Simulation summary

HSE06 hybrid DFT gives Ca2MgH6 (space group P-3m1) a harmonic average of the effective mass of holes over crystal directions of 0.408 m₀.
r2SCAN meta-GGA predicts that MgSiAsP (space group I212121) (1 + 1 superlattice) has an electron effective mass of 0.34 m₀.
r2SCAN meta-GGA predicts that Pt2Rh2CuAl3 (space group Pmmm) (1 + 1 superlattice) has a volume per atom of 13.6 Å3/atom.
r2SCAN meta-GGA gives RuNiPt₄ (space group Amm2) (remark: doubtful) a volume per atom of 14.6 Å3/atom.
r2SCAN meta-GGA gives a sheet of tantalum disulfide (bilayer, 180° twist, S on top of S) a density of states N(E) averaged over approximately E_F ± 0.2 eV of 0.767 states/eV per atom.
PBEsol+SOC predicts that Hf₂TaNbMn₄ (space group P4/mmm) (SL with (m, n) = (1, 1)) has a density of states N(E) averaged over approximately E_F ± 0.4 eV of 0.870 states/eV per atom, a maximum local spin moment of 0.363 μB and a magnitude of the largest atomic orbital magnetic moment of 0.010 μB.
HSE06 hybrid DFT gives InAl₂GaAs₂Sb₂ (space group P1) a volume per atom of 27.1 Å3/atom.
r2SCAN meta-GGA gives V₆RhGa (space group Pm3̄) a density of states N(E) averaged over approximately E_F ± 0.4 eV of 1.013 states/eV per atom.
HSE06 hybrid DFT gives TiGeO₄ (space group P2₁) (SL with (m, n) = (2, 2)) a computed E_gap of 5.68 eV.
GGA-PBEsol predicts that Cu₂AlInBr₈ (space group C2) (SL with (m, n) = (2, 2)) has a volume per atom of 29.9 Å3/atom.
rMS-RPBEl gives CaYSeS (space group P4mm) (SL with (m, n) = (4, 4)) a computed E_gap of 0.00 eV.
GGA-PBEsol gives BaCo3Pb2 (space group P6/mmm) a volume per atom of 19.7 Å3/atom.